## HgAg₂SiSe₄ (#31)
r²SCAN+rVV10 results
formation energy: -0.30 eV/atom

## Hf₅Y₃N₉ (#8)
r²SCAN results
ρ: 9.34 g cm⁻³
signed distance to the hull of all other phases (positive above): 57 meV atom⁻¹
cohesive energy: 7.05 eV/atom
DOS at the Fermi level: 0.21 per eV per atom